Simulation summary

Compound  Case  Theory  Remark  Result
gaseous SiCl(NMe2)3⁺  doublet, cation of: chlorotris(dimethylamino)silane  ωB97X-D3(BJ)  -  zero point energy (ZPE) 6.860 eV
gaseous BO2⁺  triplet, cation of: boron dioxide  ωB97X-D3(BJ)  -  zero point energy (ZPE) 0.210 eV
gaseous Ru(CO)5  name: pentacarbonylruthenium  ωB97X-D3(BJ)  -  zero point energy (ZPE) 1.132 eV
gaseous GeCl3(NH2)⁻  doublet, anion of: aminotrichlorogermane  ωB97X-D3(BJ)  -  zero point energy (ZPE) 0.795 eV; harmonic wavenumber of the lowest-frequency vibration 74 cm-1; highest harmonic frequency 3659 cm-1
gaseous ZnMeCl  name: chloro(methyl)zinc  ωB97X-D3(BJ)  -  zero point energy (ZPE) 1.006 eV; harmonic wavenumber of the lowest-frequency vibration 123 cm-1; highest harmonic frequency 3153 cm-1
gaseous GeCl3(dmae)⁺  doublet, rearranged, cation of: trichloro(2-dimethylaminoethoxy)germane  ωB97X-D3(BJ)  -  zero point energy (ZPE) 4.053 eV
gaseous SnMe3(O2CH)⁻  doublet, rearranged, anion of: (formato)trimethyltin  ωB97X-D3(BJ)  -  zero point energy (ZPE) 3.488 eV
gaseous Ru(allyl)(CO)3⁻  singlet, anion of: (allyl)tricarbonylruthenium  ωB97X-D3(BJ)  -  zero point energy (ZPE) 2.590 eV
gaseous Me2SO⁺  doublet, cation of: dimethyl sulfoxide  ωB97X-D3(BJ)  -  zero point energy (ZPE) 2.171 eV
gaseous MoF5Cl⁺  doublet, cation of: chloropentafluoromolybdenum  ωB97X-D3(BJ)  -  zero point energy (ZPE) 0.379 eV; harmonic wavenumber of the lowest-frequency vibration 113 cm-1; highest harmonic frequency 846 cm-1
gaseous GeH3(NHtBu)⁺  doublet, cation of: (tert-butylamino)germane  ωB97X-D3(BJ)  -  zero point energy (ZPE) 4.411 eV
gaseous ReO2(OH)  name: hydroxodioxorhenium  ωB97X-D3(BJ)  -  zero point energy (ZPE) 0.528 eV; harmonic wavenumber of the lowest-frequency vibration 140 cm-1; highest harmonic frequency 3908 cm-1
gaseous GeCl(OEt)  name: chloro(ethoxo)germanium  ωB97X-D3(BJ)  -  zero point energy (ZPE) 1.968 eV
gaseous SnMe3(CF3)  name: trimethyl(trifluoromethyl)tin  ωB97X-D3(BJ)  -  zero point energy (ZPE) 3.330 eV
gaseous FeH  name: iron monohydride  ωB97X-D3(BJ)  -  zero point energy (ZPE) 0.108 eV; harmonic vibrational wavenumber 1743 cm-1
gaseous SeH(NEtMe)⁻  doublet, in loosely held pieces, anion of: (ethylmethylamido)hydridoselenium  ωB97X-D3(BJ)  -  zero point energy (ZPE) 3.079 eV
gaseous Mo(EtCp)(CO)⁻  triplet, anion of: carbonyl(ethylcyclopentadienyl)molybdenum  ωB97X-D3(BJ)  a ground state's spin is unsure  zero point energy (ZPE) 4.008 eV
gaseous RuF6⁻  quartet, anion of: ruthenium hexafluoride  ωB97X-D3(BJ)  -  zero point energy (ZPE) 0.377 eV; harmonic wavenumber of the lowest-frequency vibration 198 cm-1; highest harmonic frequency 672 cm-1
gaseous SiCl(OH)⁺  doublet, cation of: chloro(hydroxo)silicon  ωB97X-D3(BJ)  -  zero point energy (ZPE) 0.422 eV
gaseous LaHEt2⁺  doublet, rearranged, cation of: diethylhydridolanthanum  ωB97X-D3(BJ)  -  zero point energy (ZPE) 3.523 eV
gaseous MnH(CO)4⁺  quartet, cation of: tetracarbonylhydridomanganese  ωB97X-D3(BJ)  a ground state's spin is unsure  zero point energy (ZPE) 1.021 eV
gaseous WFCl2⁺  triplet, cation of: dichlorofluorotungsten  ωB97X-D3(BJ)  a ground state's spin is unsure  zero point energy (ZPE) 0.125 eV
gaseous Hguan⁺  doublet, cation of: N,N'-diisopropyl-N'',N''-dimethylguanidine  ωB97X-D3(BJ)  -  zero point energy (ZPE) 8.228 eV
gaseous Ni(allyl)  name: (allyl)nickel  ωB97X-D3(BJ)  -  zero point energy (ZPE) 1.881 eV